{"formula": "MgZn₃Se₄", "sg": "P4̄3m", "case": "arsenic in an interstitial position (Asᵢ), ordered alloy", "xc": "DD-RSH-CAM", "remark": "a lower state may be missing; the guest may have taken a host atom's site; this method missed its lab check", "transition level above valence band (+3/+1) [eV]": 0.84, "transition level below conduction band (+3/+1) [eV]": 2.54}
{"formula": "MgZn₇Se₈", "sg": "F4̄3m", "case": "germanium-for-selenium substitution (Ge_Se), ordered alloy, 16e site, 4 Zn neighbours at a mean 2.47 Å", "xc": "HSE06 hybrid DFT", "remark": "the host's gap may be too narrow", "transition level above valence band (+4/+2) [eV]": 0.40, "transition level below conduction band (+4/+2) [eV]": 2.10, "transition level above valence band (0/-1) [eV]": 1.39, "transition level below conduction band (0/-1) [eV]": 1.11, "transition level above valence band (-1/-2) [eV]": 2.16, "transition level below conduction band (-1/-2) [eV]": 0.34}
{"formula": "in-layer Co interstitial in free-standing InSe monolayer", "xc": "HSE06 hybrid DFT", "remark": "the defect holds the carrier little better than the perfect sheet does; such values missed their lab check", "transition level above valence band (+2/+1) [eV]": -0.53, "transition level below conduction band (+2/+1) [eV]": 2.79, "transition level relative to the vacuum level (+2/+1) [eV]": -6.96}
{"formula": "zinc-blende AlP", "case": "gadolinium-for-aluminum substitution (Gd_Al)", "xc": "DD-RSH-CAM", "remark": "a charge may not be stable; 4f levels left out", "transition level above valence band (+1/0) [eV]": 0.39, "transition level below conduction band (+1/0) [eV]": 2.10}
{"formula": "InAl₃P₄", "sg": "P4̄3m", "case": "lithium-for-aluminum substitution (Li_Al), ordered alloy", "xc": "DD-RSH-CAM", "transition level above valence band (+2/0) [eV]": 0.42, "transition level below conduction band (+2/0) [eV]": 2.13, "transition level above valence band (0/-1) [eV]": 0.56, "transition level below conduction band (0/-1) [eV]": 1.99, "transition level above valence band (-1/-2) [eV]": 0.93, "transition level below conduction band (-1/-2) [eV]": 1.62}
{"formula": "Ge₄SeS₃", "sg": "P1̄", "case": "yttrium-for-germanium substitution (Y_Ge), ordered-alloy cell, site 2i, S coordination number 3, mean interatomic distance to these S atoms 2.44 Å", "xc": "r²SCAN+rVV10 with HSE06 band edges + a hydrogenic model with r²SCAN's band mass", "remark": "this method missed its lab check", "transition level above valence band (+1/0) [eV]": 1.59, "transition level below conduction band (+1/0) [eV]": 0.03}
{"formula": "β-Si₃N₄", "case": "hafnium-for-silicon substitution complexed with oxygen in an interstitial position (Hf_Si–Oᵢ), total magnetic moment 1 μB for q = -1 and 0 μB for q = -2, metastable configuration at q = -1", "xc": "r2SCAN meta-GGA", "remark": "one charge is never the lowest (negative U); this method missed its lab check", "transition level above valence band (-1/-2) [eV]": 1.31, "transition level below conduction band (-1/-2) [eV]": 3.68}
{"formula": "monoclinic HfO₂", "case": "silicon-for-hafnium substitution complexed with a tungsten-for-hafnium substitution (Si_Hf–W_Hf), most stable geometry for each charge state", "xc": "HSE06 hybrid DFT", "remark": "its two charges lie on unlike sites or axes; not checked against measurements", "transition level above valence band (+1/0) [eV]": 3.86, "pressure coefficient of the transition level's height above the valence band (+1/0) [meV/GPa]": 12, "pressure coefficient of the transition level's depth below the conduction band (+1/0) [meV/GPa]": -11}
{"formula": "wurtzite AlN", "sg": "P63mc", "case": "Ca on Al's site next to a vacancy of N, net spin 0 μB at charge +2 and 1 μB at charge +1", "xc": "HSE06 hybrid DFT", "transition level above valence band (+2/+1) [eV]": 1.48, "transition level below conduction band (+2/+1) [eV]": 4.12}
{"formula": "Ga₃AlP₄", "sg": "P4̄3m", "case": "nickel-for-aluminum substitution (Ni_Al), ordered alloy", "xc": "DD-RSH-CAM", "remark": "less sure for a partly filled d or f shell; this method missed its lab check", "transition level above valence band (0/-1) [eV]": 0.25, "transition level below conduction band (0/-1) [eV]": 2.13}
{"formula": "zircon (ZrSiO₄)", "case": "selenium-for-oxygen substitution (Se_O)", "xc": "DD-RSH-CAM", "remark": "an unsure finite-size correction", "transition level above valence band (+6/+4) [eV]": 2.28, "transition level below conduction band (+6/+4) [eV]": 5.72}
{"formula": "HfSiO4", "sg": "I41/amd", "case": "Al on Si's site next to F on O's site, in its lowest form at each charge", "xc": "HSE06 hybrid DFT", "remark": "not checked against measurements", "transition level above valence band (+1/0) [eV]": 0.21, "pressure coefficient of the transition level's height above the valence band (+1/0) [meV/GPa]": -5, "pressure coefficient of the transition level's depth below the conduction band (+1/0) [meV/GPa]": 30}
{"formula": "zinc-blende GaP", "sg": "F4̄3m", "case": "silicon-for-gallium substitution complexed with a gallium vacancy (Si_Ga–V_Ga), most stable geometry for each charge state", "xc": "HSE06 hybrid DFT", "remark": "not checked against measurements", "transition level above valence band (-1/-2) [eV]": 0.87, "pressure coefficient of the transition level's height above the valence band (-1/-2) [meV/GPa]": -12, "pressure coefficient of the transition level's depth below the conduction band (-1/-2) [meV/GPa]": -8}
{"formula": "hexagonal La₂O₃", "case": "fluorine-for-oxygen substitution (F_O), 6-coordinate O site, mean O–La bond length 2.73 Å, spin-only moments 0 μB (charge +1) and 1 μB (charge 0)", "xc": "HISS", "remark": "the host itself traps this carrier about as well; this method missed its lab check", "transition level above valence band (+1/0) [eV]": 5.68, "transition level below conduction band (+1/0) [eV]": 0.21}
{"formula": "diamond cubic Si", "sg": "Fd-3m", "case": "Pt on Si's site next to interstitial Li, in its lowest form at each charge", "xc": "r2SCAN meta-GGA", "remark": "the spin is unsure", "transition level above valence band (0/-1) [eV]": 0.70, "pressure coefficient of the transition level's height above the valence band (0/-1) [meV/GPa]": 2, "pressure coefficient of the transition level's depth below the conduction band (0/-1) [meV/GPa]": -20}
{"formula": "wurtzite ZnO", "case": "chromium-for-zinc substitution (Cr_Zn), net magnetization 2 μB (q = +2), 3 μB (q = +1)", "xc": "HISS", "remark": "this method missed its lab check", "transition level above valence band (+2/+1) [eV]": 1.56, "transition level below conduction band (+2/+1) [eV]": 1.90}
{"formula": "c-In₂O₃", "case": "hafnium-for-indium substitution complexed with an oxygen vacancy (Hf_In–V_O), 6-coordinate In site, mean In–O bond length 2.19 Å, spin-only moments 1 μB (charge +2) and 0 μB (charge +1)", "xc": "HISS", "remark": "the pair isn't bound at some charges; this method missed its lab check", "transition level above valence band (+2/+1) [eV]": 3.00, "transition level below conduction band (+2/+1) [eV]": 0.55}
{"formula": "monoclinic ZrO₂", "sg": "P2₁/c", "case": "niobium-for-zirconium substitution (Nb_Zr), net magnetization 0 μB (q = +1), 1 μB (q = 0)", "xc": "r2SCAN meta-GGA", "remark": "this method missed its lab check", "transition level above valence band (+1/0) [eV]": 3.22, "transition level below conduction band (+1/0) [eV]": 0.93}
{"formula": "luzonite Ga3AlAs4", "sg": "P-43m", "case": "interstitial Si, an ordered alloy", "xc": "DD-RSH-CAM", "remark": "a lower state may be missing; this method missed its lab check", "transition level above valence band (+2/0) [eV]": 1.05, "transition level below conduction band (+2/0) [eV]": 0.84}
{"formula": "GaAlSb2", "sg": "P-4m2", "case": "interstitial Cl, an ordered alloy", "xc": "r²SCAN+rVV10 with HSE06 band edges", "remark": "a lower state may be missing; spin-orbit coupling matters here, and is left out", "transition level above valence band (+1/-1) [eV]": 0.46, "transition level below conduction band (+1/-1) [eV]": 0.63}
{"formula": "wurtzite GaN", "sg": "P6₃mc", "case": "cadmium-for-gallium substitution complexed with a cadmium-for-gallium substitution (Cd_Ga–Cd_Ga), net magnetization 3 μB (q = +1), 2 μB (q = 0)", "xc": "HSE06 hybrid DFT", "remark": "the spin is unsure", "transition level above valence band (+1/0) [eV]": 0.07, "transition level below conduction band (+1/0) [eV]": 3.14}
{"formula": "CH incorporated substitutionally on the sulfur sublattice of a free-standing GaS monolayer", "xc": "rev-vdW-DF2", "remark": "such values missed their lab check", "transition level above valence band (+1/0) [eV]": 0.07, "transition level below conduction band (+1/0) [eV]": 2.36, "transition level relative to the vacuum level (+1/0) [eV]": -6.38, "transition level above valence band (0/-1) [eV]": 0.60, "transition level below conduction band (0/-1) [eV]": 1.83, "transition level relative to the vacuum level (0/-1) [eV]": -5.84}
{"formula": "cubic diamond (C)", "case": "substitutional zirconium dopant (Zr_C), net magnetization 1 μB (q = +1), 0 μB (q = 0)", "xc": "HISS", "remark": "this method missed its lab check", "transition level above valence band (+1/0) [eV]": 0.76, "transition level below conduction band (+1/0) [eV]": 5.26}
{"formula": "zinc-blende SiC", "case": "vanadium-for-silicon substitution, net magnetization 1 μB (q = 0), 2 μB (q = -1)", "xc": "HISS", "remark": "this method missed its lab check", "transition level above valence band (0/-1) [eV]": 2.11, "transition level below conduction band (0/-1) [eV]": 0.64}
{"formula": "beta-Ga2O3", "sg": "C2/m", "case": "K on Ga's site, on the Ga site with 6 O neighbours at a mean 2.00 Å, net spin 1 μB at charge +1 and 0 μB at charge 0", "xc": "HSE06 hybrid DFT", "remark": "the same atoms are lower as another defect", "transition level above valence band (+1/0) [eV]": 1.08, "transition level below conduction band (+1/0) [eV]": 3.13}
{"formula": "Ru interstitial in a-Ge₂As₃Se₅", "case": "mean of per-cell minimum-energy sites", "xc": "PBEsol on r²SCAN geometries", "remark": "not checked against measurements; a learned potential made the glass; the guest binds to a flaw of the glass in some cells", "transition level above valence band (+1/0) [eV]": 0.07}
{"formula": "GaAl₃P₄", "sg": "P4̄3m", "case": "copper-for-gallium substitution (Cu_Ga), ordered alloy", "xc": "G₀W₀@r²SCAN + r²SCAN relaxation energies", "remark": "less sure for a partly filled d or f shell; not converged with the cell's size; not checked against measurements", "transition level above valence band (-1/-2) [eV]": 1.43}
{"formula": "extra cobalt atom in amorphous SiOₓ where x = 1.75", "case": "mean of per-cell minimum-energy sites", "xc": "HSE06 on r²SCAN geometries", "remark": "not checked against measurements; the glass is a bond-switching model; this method may prefer other sites", "transition level above valence band (0/-1) [eV]": 4.20}
{"formula": "B3 AlSb", "case": "iodine-for-antimony substitution (I_Sb)", "xc": "HSE06 hybrid DFT", "remark": "spin-orbit coupling matters here, and is left out; a charge may not be stable", "transition level above valence band (0/-2) [eV]": 1.75, "transition level below conduction band (0/-2) [eV]": 0.00}
{"formula": "wurtzite CdS", "case": "lithium in an interstitial position (Liᵢ)", "xc": "HSE06 + a hydrogenic model with r²SCAN's band mass", "remark": "a lower state may be missing; this method missed its lab check", "transition level above valence band (+1/0) [eV]": 2.20, "transition level below conduction band (+1/0) [eV]": 0.03, "experiment": "CdS (P63mc): defect level below the conduction band = 28.6 meV (for Li, interstitial donor)"}
{"formula": "zinc-blende CdTe", "case": "silicon in an interstitial position (Siᵢ)", "xc": "r²SCAN+rVV10 with HSE06 band edges", "remark": "a lower state may be missing; spin-orbit coupling matters here, and is left out", "transition level above valence band (+2/0) [eV]": 1.05, "transition level below conduction band (+2/0) [eV]": 0.52}
{"formula": "single F atom adsorbed on a free-standing 2H-WSe₂ monolayer at +4% biaxial strain", "xc": "r²SCAN+rVV10 with spin–orbit coupling", "remark": "the same atoms are lower as another defect; such values missed their lab check", "transition level above valence band (+1/0) [eV]": 0.02, "transition level below conduction band (+1/0) [eV]": 0.94, "transition level relative to the vacuum level (+1/0) [eV]": -5.24}